Calculated properties

Within r2SCAN+rVV10 with HSE06 band edges, the V_Zn defect in ZnInAsTe (#160) (growth conditions giving the lowest defect formation energy) is found to have a formation energy with Fermi level at valence band top (charge +2) of 2.36 eV, a formation energy with Fermi level at valence band top (charge 0) of 2.31 eV, a formation energy with Fermi level at valence band top (charge -1) of 2.34 eV and a formation energy with Fermi level at valence band top (charge -2) of 2.48 eV.

C7H7N2O8Pr (#2) was studied in r2SCAN+rVV10, where its volume equals 10.1 Å³/atom.

The (110) face of Ba3ZrS5 (#140) (terminated by a half-occupied layer of Ba2S2 over BaS2, from the bulk band edges) was studied in hybrid DFT (HSE06), where its electron affinity equals 2.57 eV.

Within hybrid DFT (HSE06), the Ag_Cd defect in cadmium telluride is found to have a net spin moment (charge 0) of 1 μB and a net spin moment (charge -1) of 0 μB.

The (010) surface of Mg2ZnTe3 (Cc) (ending in MgZnTe2 over MgTe, from the bulk band edges) was studied in r2SCAN+rVV10, where its electron affinity equals 3.32 eV.

The (001) surface of YRhO3 (Pnma) (ending in 2 O over O, from the bulk band edges) was studied in DFT (r2SCAN), where its ionization energy equals 4.85 eV.

Within r2SCAN with HSE06 band edges, the O_i defect in zirconia (#29) is found to have a transition level above valence band (0/-2) of 2.16 eV and a transition level below conduction band (0/-2) of 3.33 eV.

The Cl_S–N_S complex in molybdenite (molybdenum disulfide) (#194) was studied in hybrid DFT (HSE06), where its net spin moment (charge 0) equals 0 μB and its net spin moment (charge -1) equals 1 μB.